DFT results

[DFT-LDA] L12 HfPt3 (remark: without LO-TO splitting): highest-frequency Γ mode without LO–TO splitting = 173 cm⁻¹
[HSE06 hybrid DFT] MgTi [P4/nmm]: volume per atom = 19 Å^3/atom
[vdW-DF] Ca3S4Sr [P4/mmm]: volume per atom = 25 Å^3/atom
[AM05] Br4KPdRb [Pmmm]: volume per atom = 36 Å^3/atom
[DFT (PBEsol)] TiSi4C5 [I-4m2]: E_form = -0.2 eV per atom
[DFT-LDA] CaZrSiGeO7 [P1]: average electron effective mass = 0.55 m_e
[DFT (PBEsol)] LiSSeY [R3m] (remark: without LO-TO splitting): highest-frequency Γ mode without LO–TO splitting = 293 cm⁻¹
[r2SCAN meta-GGA] PbGe2Si5 [P3m1]: E_form = 0.2 eV per atom